First-principles data

Within GGA-PBEsol, ordered AlP<sub>0.4</sub>As<sub>0.4</sub>Sb<sub>0.2</sub> (space group No. 119) is found to have a c<sub>33</sub> of 106.4 GPa and a c<sub>44</sub> of 49.15 GPa.

Cu2PdH2 (space group I4/mmm) was studied in GGA-PBEsol, where its bulk modulus equals 161 GPa.

Within GGA-PBEsol, ordered GaP<sub>0.5</sub>Sb<sub>0.5</sub> (space group No. 115) (biaxially strained by +1% in the (001) plane) (remark: without LO-TO splitting) is found to have a top zone-centre optical mode of 316 1/cm.

NbMoS<sub>3</sub>Se (space group No. 156) was studied in GFN1-xTB (tight binding) (remark: doubtful: it relaxed to a cell whose proportions differ from the given one's by over 8%), where its cell volume per atom equals 17 Å^3/atom.

Within r²SCAN, ordered ZnS<sub>0.625</sub>Se<sub>0.375</sub> (space group No. 156) is found to have a hole effective mass (harmonic mean over directions) of 0.455 m₀.

Within PBEsol+U, ordered Zn<sub>0.5</sub>Cd<sub>0.5</sub>CO<sub>3</sub> (space group No. 148) is found to have a calculated direct gap E<sub>g</sub>,dir of 4.436 eV.

TiTaNbRu<sub>3</sub> intermetallic (space group No. 25) was studied in GGA-PBE, where its near-Fermi-level density of states (DOS, window half-width ≈ 0.4 eV) equals 0.790 states/eV per atom.

Within PET-MAD-S 1.6 (machine-learned potential), MgSiPAs (space group No. 160) (biaxially strained by -3% in the (0001) plane) is found to have a cell volume per atom of 22 Å^3/atom.

Within revPBE, ordered MgTe<sub>0.25</sub>Se<sub>0.25</sub>S<sub>0.5</sub> (space group No. 8) (remark: without LO-TO splitting) is found to have a top zone-centre optical mode of 323 1/cm.

Within PET-OMAD-S+D3(BJ) (machine-learned potential), ordered Sc<sub>0.5</sub>Ga<sub>0.25</sub>Al<sub>0.25</sub>N (space group No. 156) is found to have a bulk modulus of 164 GPa.

Cu2NiIn (space group F-43m) was studied in PET-OMat-S (machine-learned potential), where its cell volume per atom equals 14 Å^3/atom.

Within PET-OMat-S (machine-learned potential), Nb2AsP (space group Pc) is found to have a cell volume per atom of 17 Å^3/atom.

Within TPSS, FeBN<sub>2</sub> (space group No. 187) is found to have a near-Fermi-level density of states (DOS, window half-width ≈ 0.2 eV) of 0.449 states/eV per atom and an average band velocity magnitude at E<sub>F</sub> of 3.120 10⁵ m/s.

TiCrC2 (space group R-3m) (-3.6% uniaxial strain along [0001]) was studied in GGA-PBEsol, where its average lateral strain equals 0.948 %.

In5GaSb6 (space group C2/m) was studied in GGA-PBE (remark: doubtful), where its near-Fermi-level density of states (DOS, window half-width ≈ 0.4 eV) equals 0.557 states/eV per atom.

ordered In<sub>0.5</sub>Al<sub>0.5</sub>P (space group No. 115) was studied in LDA, where its E<sub>f</sub> equals -0.4 eV atom⁻¹.